DFT results

| formula | symmetry | system | experiment | functional | result |
|---|---|---|---|---|---|
| B2PAs | P-4m2 | -1.5% biaxial strain in the (100) plane | - | GFN1-xTB (tight binding) | volume per atom 12 Å^3/atom |
| TiO₂ | P3₂21 | - | TiO2 (anatase, I41/amd): smallest direct gap = 3.5 eV | hybrid DFT (HSE06) | calculated minimum direct energy gap 5.153 eV |
| Sc2TiSnO7 | Cm | - | - | DFT (r2SCAN) | ΔEf -3.1 eV atom⁻¹ |
| Hf₄CN₃ | I4/mmm | - | - | r2SCAN+rVV10+SOC | density of states N(E) averaged over approximately EF ± 0.2 eV 0.242 states/eV per atom |